Simulation summary

Crystal; System; Theory; Remark; Result
gas-phase reaction Se(tBu)2 → SeH(tBu) + Me2C=CH2; -; r2SCAN-D4//PBE0-D3(BJ); not checked against measurements; one-step enthalpy of the transition state relative to the reactants at 298 K 181.8 kJ mol⁻¹
Si0.5Ge0.5(100), with OH on each dimer's Si and H on its Ge, on alternate sides of the row; butanethiol adsorbed, 10 Pa gas pressure, 1.22 nm² cell; transition-state theory on HSE06-D3(BJ)//r2SCAN+rVV10; "not checked against measurements; one random arrangement of the alloy"; log10(θ) at adsorption-desorption equilibrium for the intact molecule, 250 °C, reactions ignored -6.8